First-principles data

r²SCAN run on IrCoNi4Al6 in I4mm, neutral Co-on-Ni antisite (site 1 of 4), 24-atom cell, from the pure elements finished: formation enthalpy = 0.1 eV
HSE06 run on monoclinic PdCo7Si2Ge2 in Pm, no. 6, B(i)[0] center, 24-atom supercell, elemental reference states (remark: doubtful: it includes the strain energy of another functional's geometry) finished: formation enthalpy = 2.2 eV
r²SCAN run on tetragonal intermetallic Rh2ZnIn5 in P42/m, no. 84, V(In)[0] center (2-fold site), 32-atom supercell, elemental reference states finished: formation enthalpy = 1.3 eV
HSE06 run on tetragonal WMoGe2Si2 in P4/mmm, no. 123, Si(Mo)[0] center, 24-atom supercell, elemental reference states (remark: doubtful: it includes the strain energy of another functional's geometry) finished: formation enthalpy = 5.5 eV